Task: estimate the DFT (PBE) result for Cu3CSe [Amm2] (+1.6% uniaxial strain along [010], other dimensions held).
Answer: ⟨dNN⟩ 2.127 Å, min. Cu–1NN distance 2.010 Å and first-shell Cu bond distance (max.) 2.079 Å

Task: estimate the DFT (PBEsol) result for yttrium oxyorthogermanate [#15] (+1.2% (100) biaxial strain).
Answer: first-shell Y bond distance (max.) 2.703 Å and out-of-plane strain normal to (100) -0.773 %

Task: estimate the DFT (r2SCAN) result for lanthanum titanium trioxide [#140].
Answer: density of states at the Fermi energy 0.490 states/eV per atom

Task: estimate the PET-OMat-S (machine-learned potential) result for MnFe2Co9 [#123].
Answer: B0 122 GPa